| formula | space group | functional | volume per atom [A^3/atom] |
|---|---|---|---|
| Mg<sub>3</sub>Pd<sub>4</sub>Sb (magnesium palladium antimonide) | R-3m | r²SCAN | 16 |